Calculated properties

At the r2SCAN level, the (10-10) surface of hexagonal Ru3Ir in P63/mmc (slab thickness = 9.3 Å) (remark: doubtful) shows a mean density of states in a window of roughly ±0.2 eV centred on EF of 1.294 states/eV per atom.
According to r2SCAN+SOC, the (11-20) surface of rhombohedral HfV3C4 in R-3m (slab thickness = 6.0 Å) has a mean density of states in a window of roughly ±0.2 eV centred on EF of 0.503 states/eV per atom.
According to r2SCAN, the (11-20) surface of rhombohedral Sc4Pt2CuZn in R-3m (slab thickness = 11.5 Å) has a mean density of states in a window of roughly ±0.2 eV centred on EF of 0.675 states/eV per atom.
According to BLYP, the (11-20) surface of rhombohedral Nb2CSb in R-3m (slab thickness = 8.2 Å) has a mean density of states in a window of roughly ±0.2 eV centred on EF of 0.796 states/eV per atom.
At the PBEsol level, the (001) surface of orthorhombic Fe2Ir in Cmcm (slab thickness = 10.1 Å) (remark: not the ground state; doubtful) shows a mean density of states in a window of roughly ±0.2 eV centred on EF of 1.198 states/eV per atom, a spin polarisation near the Fermi level of -9.03 % and a maximum local spin moment of 2.402 μ_B.
At the HISS level, LaAuAgGe2 in I-4m2 shows a mean density of states in a window of roughly ±0.2 eV centred on EF of 0.207 states/eV per atom.
According to r2SCAN, the (10-11) surface of rhombohedral Co3Al4 in R-3m (slab thickness = 6.8 Å) has a mean density of states in a window of roughly ±0.2 eV centred on EF of 0.435 states/eV per atom, a spin polarisation near the Fermi level of -43.33 % and a maximum local spin moment of 1.415 μ_B.
According to HSE06, the (001) surface of tetragonal CaPt4Ge2 in P42/mnm (slab thickness = 5.9 Å) has a mean density of states in a window of roughly ±0.2 eV centred on EF of 0.272 states/eV per atom.
According to HSE06, the (11-20) surface of WC-type ZrSe in P-6m2 (10.6 Å film) has a mean density of states in a window of roughly ±0.2 eV centred on EF of 0.236 states/eV per atom.
At the r2SCAN+SOC level, the (010) surface of WRuCu2Al6 in Amm2 (8.5 Å film) shows a mean density of states in a window of roughly ±0.2 eV centred on EF of 0.403 states/eV per atom.
At the N12 level, the (101) surface of La2Cu2Ga in P4/mbm (5.2 Å film) (remark: doubtful) shows a mean density of states in a window of roughly ±0.2 eV centred on EF of 0.927 states/eV per atom.
At the HSE06 level, the (11-20) surface of Cr3N in P6322 (9.2 Å film) shows a mean density of states in a window of roughly ±0.2 eV centred on EF of 0.493 states/eV per atom.